Computed values

ordered Hf0.5Zr0.5O2 (space group Pc), nitrogen on the oxygen site neighboring lanthanum on the zirconium site, polar o-phase, (001) planes stacked Hf/Zr/Hf/Zr, q = 0, O site with 2 × d(Zr–O) of 2.04–2.16 Å and 1 × d(Hf–O) of 2.13 Å by r²SCAN (remark: such values missed their lab check, which had only other elements) → initial-state Zr 3d core-level shift ΔE_B with respect to the perfect crystal for the atom at 2.7 Å from the defect centre -0.17 eV, initial-state Zr 3d core-level shift ΔE_B with respect to the perfect crystal for the atom at 3.7 Å from the defect centre 0.06 eV